Computed values

compound & space group & case & theory & remark & result \\
\hline
B2 RhGa & Pm$\bar{3}$m, #221 & - & rSCAN & - & density of states within about 0.2 eV of the Fermi level 0.398 states/eV per atom; mean Fermi velocity 4.912 10⁵ m/s \\
Ru$_{3}$PtNiAl$_{5}$ & P4mm, #99 & +4.5% [001]/[100] shear strain & HSEsol+SOC & - & density of states within about 0.2 eV of the Fermi level 0.230 states/eV per atom \\
Hf$_{2}$FeSi & Cmcm, #63 & - & DFT-HSE06 & - & density of states within about 0.2 eV of the Fermi level 0.336 states/eV per atom; spin polarisation near the Fermi level 6.61 %; largest spin moment on one atom 2.028 μB \\
Cd$_{3}$Sn$_{2}$S$_{3}$Te$_{2}$ & R3m, #160 & - & DFT-PBEsol & - & density of states within about 0.2 eV of the Fermi level 0.107 states/eV per atom \\
V$_{8}$Cr & I4/mmm, #139 & in the unit cell of Ti$_{8}$Cr & rVV10 & - & density of states within about 0.2 eV of the Fermi level 2.121 states/eV per atom \\
CrB$_{3}$ & R$\bar{3}$m, #166 & - & DFT-r2SCAN & - & density of states within about 0.2 eV of the Fermi level 0.166 states/eV per atom; shear modulus (Hill average) 202.0 GPa; Young's modulus (Hill average) 484.4 GPa; elastic constant C11 607.5 GPa; elastic constant C12 159.6 GPa; elastic constant C13 159.6 GPa \\
Re$_{3}$Ir & Pm$\bar{3}$m, #221 & +1% biaxial strain parallel to (001) & LDA+SOC & - & density of states within about 0.2 eV of the Fermi level 0.747 states/eV per atom; mean Fermi velocity 5.244 10⁵ m/s \\
In$_{2}$O$_{2}$Te & I4/mmm, #139 & - & LDA+SOC & - & density of states within about 0.2 eV of the Fermi level 0.226 states/eV per atom \\
La$_{4}$Ag$_{3}$Au & P4/mmm, #123 & at 2 GPa & BEEF-vdW & - & density of states within about 0.2 eV of the Fermi level 1.162 states/eV per atom \\
HfZr$_{4}$N$_{5}$ & I4/mmm, #139 & +2.4% (001) biaxial strain, out-of-plane dimension fixed & AM05 & - & density of states within about 0.2 eV of the Fermi level 0.352 states/eV per atom \\
HfZr3Si2Ge2 & Pm & on the lattice of HfTi3Si2Ge2 & LAK & - & density of states within about 0.2 eV of the Fermi level 0.194 states/eV per atom \\
Zr$_{6}$CrAs$_{2}$ & P$\bar{6}$2m, #189 & at 20 GPa & DFT-HSE06 & - & density of states within about 0.2 eV of the Fermi level 0.456 states/eV per atom \\
PdCuSb$_{4}$ & P4/mmm, #123 & - & DFT-HSE06 & - & density of states within about 0.2 eV of the Fermi level 0.346 states/eV per atom \\
LaB6 & Pm-3m & on the lattice of CaB6 & rSCAN & - & density of states within about 0.2 eV of the Fermi level 0.121 states/eV per atom \\
Tl$_{2}$Sc$_{2}$As$_{2}$O & I4/mmm, #139 & - & rev-vdW-DF2 & - & density of states within about 0.2 eV of the Fermi level 0.150 states/eV per atom \\
MoZn$_{5}$ & P$\bar{6}$2m, #189 & - & DFT-PBEsol & - & density of states within about 0.2 eV of the Fermi level 0.487 states/eV per atom; shear modulus (Hill average) 47.36 GPa; Young's modulus (Hill average) 126.0 GPa; elastic constant C11 163.8 GPa; elastic constant C12 109.3 GPa; elastic constant C13 85.50 GPa \\
Fe & Fm-3m & +0.5% uniaxial strain along [111] & PBEsol+SOC & - & density of states within about 0.2 eV of the Fermi level 1.647 states/eV per atom; largest orbital moment on one atom, in size 0.010 μB \\
ScPt2Ga7 & I4/mmm & -2.4% biaxial strain in the (110) plane & DFT-r2SCAN & - & density of states within about 0.2 eV of the Fermi level 0.271 states/eV per atom; mean in-plane stress, positive in tension -3.417 GPa \\
HfZrCN & P4mm & - & SCAN & - & density of states within about 0.2 eV of the Fermi level 0.194 states/eV per atom \\
Ga & Pa-3 & - & r2SCAN+D3(BJ) & doubtful & density of states within about 0.2 eV of the Fermi level 0.334 states/eV per atom \\
LaMnNP & P4/nmm, #129 & +3% (001) biaxial strain, out-of-plane dimension fixed & DFT-HSE06 & - & density of states within about 0.2 eV of the Fermi level 0.082 states/eV per atom; spin polarisation near the Fermi level 42.51 %; largest spin moment on one atom 2.150 μB \\
indium bismuthide & P4/mmm, #123 & - & DFT (LDA) & - & density of states within about 0.2 eV of the Fermi level 0.590 states/eV per atom \\
gallium(II) selenide & I4/mmm, #139 & - & DFT-PBEsol & - & density of states within about 0.2 eV of the Fermi level 0.218 states/eV per atom; mean Fermi velocity 4.529 10⁵ m/s \\
VSTe & I2$_{1}$2$_{1}$2$_{1}$, #24 & in the unit cell of SnSTe & DFT-PBEsol & - & density of states within about 0.2 eV of the Fermi level 0.811 states/eV per atom; spin polarisation near the Fermi level 99.98 %; largest spin moment on one atom 1.167 μB \\
TiV$_{2}$CrC$_{4}$ & R3m, #160 & - & EV93 & doubtful: a missing or small moment may come from starting with too little spin, or none & density of states within about 0.2 eV of the Fermi level 0.492 states/eV per atom \\
Mn2IrRu2PtAl2 & P-4m2 & - & DFT-HSE06 & - & density of states within about 0.2 eV of the Fermi level 0.515 states/eV per atom; spin polarisation near the Fermi level 67.19 %; largest spin moment on one atom 4.039 μB \\
Sc$_{4}$LiZnGa$_{2}$ & P4/mmm, #123 & - & DFT-PBEsol & - & density of states within about 0.2 eV of the Fermi level 0.683 states/eV per atom \\
WTa$_{5}$Ag$_{2}$ & P$\bar{4}$m2, #115 & - & DFT-r2SCAN & - & density of states within about 0.2 eV of the Fermi level 1.339 states/eV per atom; shear modulus (Hill average) 51.24 GPa; Young's modulus (Hill average) 141.8 GPa; elastic constant C11 369.9 GPa; elastic constant C12 118.0 GPa; elastic constant C13 118.1 GPa \\
B2 NiMn & Pm-3m & - & DFT-HSE06 & - & density of states within about 0.2 eV of the Fermi level 0.124 states/eV per atom; spin polarisation near the Fermi level 99.99 %; largest spin moment on one atom 3.990 μB \\
BaTlO$_{3}$ & Pm$\bar{3}$m, #221 & - & AM05 & - & density of states within about 0.2 eV of the Fermi level 0.458 states/eV per atom \\
ZrTi4Ir & C2/m & - & DFT-HSE06 & - & density of states within about 0.2 eV of the Fermi level 0.534 states/eV per atom \\
RuCu$_{3}$Ti$_{5}$ & I$\bar{4}$m2, #119 & - & DFT-PBEsol & - & density of states within about 0.2 eV of the Fermi level 1.358 states/eV per atom \\